{"formula": "VB3", "sg": "C2/m", "case": "neutral B vacancy (3-fold site), 24-atom cell", "xc": "DFT (PBEsol)", "mean density of states in a window of roughly ±0.4 eV centred on EF [states/eV per atom]": 0.277}
{"formula": "RhCoAl2", "sg": "Fm-3m", "case": "(110) surface, 12.3 Å film", "xc": "MS-B86bl", "mean density of states in a window of roughly ±0.2 eV centred on EF [states/eV per atom]": 0.407}
{"formula": "V3Cr4(11-20)", "sg": "R3m, #160", "case": "10.1 Å thin film", "xc": "HISS", "mean density of states in a window of roughly ±0.2 eV centred on EF [states/eV per atom]": 0.618}
{"formula": "Pd8Ge", "sg": "I4/mmm, #139", "xc": "DFT (PBEsol)", "mean density of states in a window of roughly ±0.4 eV centred on EF [states/eV per atom]": 1.057}